Computed values

With DFT (r2SCAN), we obtain for Zr6ON2 in Pnnm an elongation of the equilibrium shape of 1.12, a flatness of the equilibrium shape of 1.042, a share of the equilibrium shape on its main form of face of 25 %, a mean surface energy of the equilibrium shape of 1.91 J/m², a formation energy of a 5 nm particle of -1.306 eV per atom and a sphericity of the equilibrium shape of 0.96.
With DFT (r2SCAN), we obtain for orthorhombic Hf₃B₄ in Immm an elongation of the equilibrium shape of 1.03, a flatness of the equilibrium shape of 1.288, a share of the equilibrium shape on its main form of face of 45 %, a mean surface energy of the equilibrium shape of 2.67 J/m², a formation energy of a 5 nm particle of -0.655 eV per atom and a sphericity of the equilibrium shape of 0.92.
Calculations on orthorhombic Y₄InSe₆ in Cmcm with r2SCAN+rVV10 yield an elongation of the equilibrium shape of 1.12, a flatness of the equilibrium shape of 1.019, a share of the equilibrium shape on its main form of face of 43 %, a mean surface energy of the equilibrium shape of 0.61 J/m², a formation energy of a 5 nm particle of -1.738 eV per atom and a sphericity of the equilibrium shape of 0.89.
Calculations on trigonal Ni₃AlO₆ in P-3m1 with DFT (r2SCAN) (remark: with most of the surface rearranged) yield an elongation of the equilibrium shape of 1, a mean surface energy of the equilibrium shape of 0.901 J/m², a formation energy of a 5 nm particle of -1.498 eV per atom and a sphericity of the equilibrium shape of 0.85.
Calculations on trigonal Ba₅Ta₄O₁₅ in P-3m1 with DFT (r2SCAN) yield an elongation of the equilibrium shape of 1, a flatness of the equilibrium shape of 1.34, a mean surface energy of the equilibrium shape of 0.92 J/m², a formation energy of a 5 nm particle of -3.209 eV per atom and a sphericity of the equilibrium shape of 0.93.
Calculations on orthorhombic Y₆AgS₄ in Cmcm with DFT (r2SCAN) yield an elongation of the equilibrium shape of 1.13, a flatness of the equilibrium shape of 1.063, a share of the equilibrium shape on its main form of face of 50 %, a mean surface energy of the equilibrium shape of 0.93 J/m², a formation energy of a 5 nm particle of -1.555 eV per atom and a sphericity of the equilibrium shape of 0.89.
Calculations on Cu2Sb-type MnAlGe with DFT (r2SCAN) yield an elongation of the equilibrium shape of 1.092, a flatness of the equilibrium shape of 1, a share of the equilibrium shape on its main form of face of 50 %, a mean surface energy of the equilibrium shape of 1.26 J/m², a formation energy of a 5 nm particle of -0.047 eV per atom and a sphericity of the equilibrium shape of 0.94.
With r2SCAN+rVV10, we obtain for orthorhombic Sr₂YCu₃O₇ in Pmmm an elongation of the equilibrium shape of 1.04, a flatness of the equilibrium shape of 1.225, a share of the equilibrium shape on its main form of face of 29 %, a mean surface energy of the equilibrium shape of 1.21 J/m², a formation energy of a 5 nm particle of -2.020 eV per atom and a sphericity of the equilibrium shape of 0.94.
Calculations on tetragonal Hg₂GeSiP₄ in I-4 with r2SCAN+rVV10 yield an elongation of the equilibrium shape of 1.04, a flatness of the equilibrium shape of 1, a share of the equilibrium shape on its main form of face of 19 %, a mean surface energy of the equilibrium shape of 0.86 J/m², a formation energy of a 5 nm particle of 0.080 eV per atom and a sphericity of the equilibrium shape of 0.97.
With r2SCAN+rVV10, we obtain for RuGa2 in Fddd an elongation of the equilibrium shape of 1.1, a flatness of the equilibrium shape of 1.02, a share of the equilibrium shape on its main form of face of 29 %, a mean surface energy of the equilibrium shape of 2.05 J/m², a formation energy of a 5 nm particle of -0.233 eV per atom and a sphericity of the equilibrium shape of 0.96.
Calculations on tetragonal MnNi₆Zn in P4/mmm with DFT (r2SCAN) yield an elongation of the equilibrium shape of 1.01, a flatness of the equilibrium shape of 1, a mean surface energy of the equilibrium shape of 2.14 J/m², a formation energy of a 5 nm particle of 0.036 eV per atom and a sphericity of the equilibrium shape of 0.94.
Calculations on TiRu3O8 in Immm with DFT (r2SCAN) yield an elongation of the equilibrium shape of 1.15, a flatness of the equilibrium shape of 1.207, a share of the equilibrium shape on its main form of face of 37 %, a mean surface energy of the equilibrium shape of 1.28 J/m², a formation energy of a 5 nm particle of -1.570 eV per atom and a sphericity of the equilibrium shape of 0.89.
With DFT (r2SCAN), we obtain for tetragonal Ba₂NiO₄ in I4/mmm an elongation of the equilibrium shape of 1, a flatness of the equilibrium shape of 1.88, a share of the equilibrium shape on its main form of face of 50 %, a mean surface energy of the equilibrium shape of 0.516 J/m² and a formation energy of a 5 nm particle of -2.016 eV per atom.
With DFT (r2SCAN), we obtain for tetragonal Na₃Cu₂H₆ in I4/mmm an elongation of the equilibrium shape of 1, a flatness of the equilibrium shape of 2.38, a share of the equilibrium shape on its main form of face of 50 %, a mean surface energy of the equilibrium shape of 0.38 J/m², a formation energy of a 5 nm particle of -0.107 eV per atom and a sphericity of the equilibrium shape of 0.82.
Calculations on orthorhombic Hf₅C₄N in Immm with DFT (r2SCAN) yield an elongation of the equilibrium shape of 1, a flatness of the equilibrium shape of 1, a mean surface energy of the equilibrium shape of 1.81 J/m², a formation energy of a 5 nm particle of -1.095 eV per atom and a sphericity of the equilibrium shape of 0.81.
Calculations on RbInTe2 in I4/mcm with r2SCAN+rVV10 yield an elongation of the equilibrium shape of 1.64, a flatness of the equilibrium shape of 1, a share of the equilibrium shape on its main form of face of 45 %, a mean surface energy of the equilibrium shape of 0.34 J/m², a formation energy of a 5 nm particle of -0.797 eV per atom and a sphericity of the equilibrium shape of 0.93.
Calculations on tetragonal Co₅Si₂B in I4/mcm with DFT (r2SCAN) yield an elongation of the equilibrium shape of 1, a flatness of the equilibrium shape of 1.14, a mean surface energy of the equilibrium shape of 2.16 J/m², a formation energy of a 5 nm particle of -0.125 eV per atom, a sphericity of the equilibrium shape of 0.97 and a share of the equilibrium shape on {001} of 4.6 %.
With DFT (r2SCAN), we obtain for perovskite CaFeO₃ in Pnma an elongation of the equilibrium shape of 1.04, a flatness of the equilibrium shape of 1.01, a mean surface energy of the equilibrium shape of 1.01 J/m², a formation energy of a 5 nm particle of -2.189 eV per atom and a sphericity of the equilibrium shape of 0.92.
With DFT (r2SCAN), we obtain for rhombohedral VMnCo₄Si₂ in R-3m an elongation of the equilibrium shape of 1, a flatness of the equilibrium shape of 1.04, a mean surface energy of the equilibrium shape of 2.46 J/m², a formation energy of a 5 nm particle of -0.272 eV per atom and a sphericity of the equilibrium shape of 0.94.
Calculations on orthorhombic La₄IrTe₃ in Cmmm with r2SCAN+rVV10 yield an elongation of the equilibrium shape of 1.01, a flatness of the equilibrium shape of 1.012, a share of the equilibrium shape on its main form of face of 63 %, a mean surface energy of the equilibrium shape of 0.65 J/m², a formation energy of a 5 nm particle of -1.370 eV per atom and a sphericity of the equilibrium shape of 0.84.
With DFT (r2SCAN), we obtain for hexagonal Ni₂TiSi in P6₃/mmc an elongation of the equilibrium shape of 1, a flatness of the equilibrium shape of 1.09, a share of the equilibrium shape on its main form of face of 33 %, a mean surface energy of the equilibrium shape of 2.452 J/m², a formation energy of a 5 nm particle of -0.467 eV per atom and a sphericity of the equilibrium shape of 0.96.
With DFT (r2SCAN), we obtain for orthorhombic BiSc₃Te₂ in Immm an elongation of the equilibrium shape of 1.02, a flatness of the equilibrium shape of 1.001, a mean surface energy of the equilibrium shape of 0.38 J/m², a formation energy of a 5 nm particle of -1.043 eV per atom and a sphericity of the equilibrium shape of 0.81.
Calculations on Ti2WGa in P4/mmm with r2SCAN+rVV10 yield an elongation of the equilibrium shape of 1, a flatness of the equilibrium shape of 1.158, a share of the equilibrium shape on its main form of face of 23 %, a mean surface energy of the equilibrium shape of 2.65 J/m², a formation energy of a 5 nm particle of -0.024 eV per atom and a sphericity of the equilibrium shape of 0.95.
With DFT (r2SCAN), we obtain for orthorhombic TiIrGe in Pnma an elongation of the equilibrium shape of 1.03, a flatness of the equilibrium shape of 1.1, a share of the equilibrium shape on its main form of face of 39 %, a mean surface energy of the equilibrium shape of 1.71 J/m², a formation energy of a 5 nm particle of -0.569 eV per atom and a sphericity of the equilibrium shape of 0.94.
Calculations on rhombohedral Zr₃Ta₂C₅ in R-3m with DFT (r2SCAN) yield an elongation of the equilibrium shape of 1, a flatness of the equilibrium shape of 1, a share of the equilibrium shape on its main form of face of 100 %, a mean surface energy of the equilibrium shape of 1.628 J/m², a formation energy of a 5 nm particle of -0.728 eV per atom and a sphericity of the equilibrium shape of 0.81.
With DFT (r2SCAN), we obtain for CdIn2GeN4 in I-42m an elongation of the equilibrium shape of 1, a flatness of the equilibrium shape of 1.13, a share of the equilibrium shape on its main form of face of 35 %, a mean surface energy of the equilibrium shape of 1.61 J/m², a formation energy of a 5 nm particle of 0.096 eV per atom and a sphericity of the equilibrium shape of 0.928.
Calculations on rhombohedral As₈Se₃ in R-3m with r2SCAN+D4 yield an elongation of the equilibrium shape of 1, a flatness of the equilibrium shape of 2.97, a share of the equilibrium shape on its main form of face of 60 %, a mean surface energy of the equilibrium shape of 0.31 J/m², a formation energy of a 5 nm particle of 0.032 eV per atom and a sphericity of the equilibrium shape of 0.75.
With r2SCAN+rVV10, we obtain for hexagonal BaSn₃O₄ in P-62c an elongation of the equilibrium shape of 1.496, a flatness of the equilibrium shape of 1, a share of the equilibrium shape on its main form of face of 54 %, a mean surface energy of the equilibrium shape of 0.64 J/m², a formation energy of a 5 nm particle of -1.816 eV per atom and a sphericity of the equilibrium shape of 0.90.
With DFT (r2SCAN), we obtain for Ba2YCu4O8 in Cmmm an elongation of the equilibrium shape of 1.17, a flatness of the equilibrium shape of 1.01, a mean surface energy of the equilibrium shape of 0.931 J/m², a formation energy of a 5 nm particle of -1.798 eV per atom and a sphericity of the equilibrium shape of 0.94.
Calculations on orthorhombic Cu₂GeTe₃ in Imm2 with r2SCAN+rVV10 yield an elongation of the equilibrium shape of 1.05, a flatness of the equilibrium shape of 1.05, a mean surface energy of the equilibrium shape of 0.49 J/m², a formation energy of a 5 nm particle of 0.005 eV per atom and a sphericity of the equilibrium shape of 0.95.
With r2SCAN+rVV10, we obtain for orthorhombic CsLi₂BS₃ in Pnma an elongation of the equilibrium shape of 1.15, a flatness of the equilibrium shape of 1.09, a share of the equilibrium shape on its main form of face of 52 %, a mean surface energy of the equilibrium shape of 0.315 J/m², a formation energy of a 5 nm particle of -1.192 eV per atom and a sphericity of the equilibrium shape of 0.89.
Calculations on Cs4TlBi3 in Pmm2 with r2SCAN+rVV10 yield an elongation of the equilibrium shape of 1, a flatness of the equilibrium shape of 1.786, a share of the equilibrium shape on its main form of face of 43 %, a mean surface energy of the equilibrium shape of 0.23 J/m², a formation energy of a 5 nm particle of -0.359 eV per atom and a sphericity of the equilibrium shape of 0.87.